Computed values

Crystal; Space group; System; Theory; Remark; Magnetic moment [Bohr magnetons per atom]; experiment
IrCu3Al6; -; (11-20) film, about 8 Å thick, with Co for the outermost Al; HISS; -; 0.6; -
rhombohedral CoNi4; No. 166; -; DFT-PBEsol; -; 0.8; -
tetragonal Pt4Ni3Ga; No. 139; -; DFT (r2SCAN); -; 0.4; -
monoclinic CrAlSe3; No. 11; -; PBEsol+U+SOC; -; 0.6; -
(11-20)-oriented rhombohedral FrCrSe2 surface; No. 160; 3.9 Å film; r2SCAN+SOC; -; 0.8; -
(110)-oriented tetragonal Zr3Fe surface; No. 123; 4.5 Å film; DFT (LDA); doubtful; 0.0; -
cubic CrRu; No. 221; -; DFT-PBEsol; -; 0.9; -
Nb2VSe4; C2/m; (010) surface, 3.4 Å film; DFT-PBEsol; not the ground state; 0.4; -
(110)-oriented cubic Ba2PoMnO6 surface; No. 225; 11.6 Å film; vdW-DF-C09; not the ground state; 0.3; -
SrRhZn; -; (100)-oriented slab, about 9 Å thick (on the ordered crystal's own axes), with Ru for the outermost Rh; rVV10; -; 0.1; -
bcc Fe; -; -; DFT (LDA); -; 2.0; saturation moment per atom = 2.22 μB (ground state)
IrNiO4; -; (001)-oriented slab, about 10 Å thick (on the ordered crystal's own axes), with N for the outermost O; DFT (r2SCAN); -; 0.2; -
(110)-oriented tetragonal Ni8In surface; No. 139; 10.7 Å film; BEEF-vdW; -; 0.4; -
NiCu3; P-6m2; (11-20) surface, 3.7 Å film; PBEsol+SOC; -; 0.1; -
cubic Ni4SnSiO8; No. 216; -; DFT (r2SCAN); -; 0.6; -
Co3Si; -; (100)-oriented slab, about 8 Å thick, with Ni for the outermost Co; DFT-PBEsol; -; 0.4; -
(100)-oriented tetragonal CoPt4Ni4 surface; No. 139; 15.8 Å film; HISS; -; 0.9; -
GdTe3; Cmcm; sheet, 1 layer; HSE06+D3(BJ); -; 1.8; -
CrPdP; -; (10-10)-oriented slab, about 11 Å thick, with Mn for the outermost Cr; DFT (r2SCAN); -; 1.2; -
(10-10)-oriented rhombohedral MgVN2 surface; No. 166; 5.0 Å film; DFT-PBEsol; -; 0.1; -
monoclinic FeNb2Te3S3; No. 8; -; rVV10; -; 0.2; -
monoclinic TiCr2Te5S; No. 8; -; rVV10; -; 0.6; -
(110)-oriented tetragonal Co2Ni surface; No. 139; 8.6 Å film; DFT (r2SCAN); -; 1.5; -
trigonal Rb2LiMnH6; No. 164; -; DFT-PBEsol; -; 0.2; -
(10-10)-oriented hexagonal Ir5Co surface; No. 189; 4.0 Å film; PBEsol+SOC; not the ground state; 0.4; -
cubic Co3In; No. 221; -; hybrid DFT (HSE06); -; 1.2; -
(100)-oriented tetragonal U2Pd2In surface; No. 127; 3.7 Å film; DFT (r2SCAN); -; 1.2; -
Ti6NiAs2; -; (10-10)-oriented slab, about 12 Å thick (on the ordered crystal's own axes), with Zr for the outermost Ti; hybrid DFT (HSE06); -; 0.2; -
(11-20)-oriented trigonal Ta2VO6 surface; No. 162; 5.2 Å film; HSE12s; -; 0.3; -
(110)-oriented tetragonal RuRh2Co surface; No. 123; 5.6 Å film; DFT-PBEsol; -; 0.4; -
Fe3Pt; -; (100) film, about 7 Å thick; DFT-PBEsol; -; 2.2; -
(110)-oriented tetragonal FePd2Au surface; No. 123; 7.8 Å film; DFT (r2SCAN); -; 1.0; -